First-principles data

In2Al5AsSb6 (P1), neutral In interstitial, 28-atom cell, from the pure elements; GGA-PBEsol (remark: doubtful); defect formation enthalpy ΔH<sub>f</sub> 1.9 eV
B<sub>4</sub>C<sub>4</sub>CaTi (P4/m, no. 83), neutral V<sub>Ti</sub>, 40-atom cell, chemical potentials of the pure elements; GGA-PBEsol; defect formation enthalpy ΔH<sub>f</sub> 3.6 eV
CdZnO2 (P3m1), neutral Zn-on-Cd antisite, 36-atom cell, from the pure elements; LDA (remark: doubtful: it includes the strain energy of another functional's geometry); defect formation enthalpy ΔH<sub>f</sub> -1.0 eV
Mo<sub>4</sub>S<sub>5</sub>Se<sub>3</sub> (P3m1, no. 156), neutral V<sub>S</sub> (site 4 of 5), 36-atom cell, chemical potentials of the pure elements; PBE+D3(BJ); defect formation enthalpy ΔH<sub>f</sub> 3.4 eV
Cd5ZnSSe5 (Pm), neutral Se vacancy (site 4 of 5), 24-atom cell, from the pure elements; PBE+D3(BJ) (remark: doubtful: it includes the strain energy of another functional's geometry); defect formation enthalpy ΔH<sub>f</sub> 2.9 eV
AlInN<sub>2</sub> (R-3m, no. 166), neutral In<sub>Al</sub>, 28-atom cell, chemical potentials of the pure elements; GGA-PBEsol; defect formation enthalpy ΔH<sub>f</sub> 3.3 eV
Sn3SiS8, neutral S vacancy (site 2 of 3) in a sheet, 24-atom cell, from the pure elements; GGA-PBEsol; defect formation enthalpy ΔH<sub>f</sub> 1.5 eV
strontium dialuminate (C2/c, no. 15), neutral O<sub>i</sub>, 24-atom cell, chemical potentials of the pure elements; revPBE (remark: doubtful: it includes the strain energy of another functional's geometry); defect formation enthalpy ΔH<sub>f</sub> 1.2 eV